HSE06 hybrid DFT run on Ba2NiTeO6 [No. 225] finished: maximum absolute local magnetic moment on Ni (atomic-sphere integration) = 1.74 μ_B
r²SCAN+rVV10 run on Fr4TeSe [P4/mmm] finished: electric field gradient Vzz at Fr = 4.76 ×10²¹ V/m², Fr quadrupolar asymmetry parameter ηQ = 0.48, electric field gradient Vzz at Te = 1.19 ×10²¹ V/m², Te quadrupolar asymmetry parameter ηQ = 0.00, electric field gradient Vzz at Se = -0.60 ×10²¹ V/m², Se quadrupolar asymmetry parameter ηQ = 0.00